Crystal	Symmetry	Method	Computed direct band gap [eV]
K2BrCl	R-3m	DFT-HSE06	5.77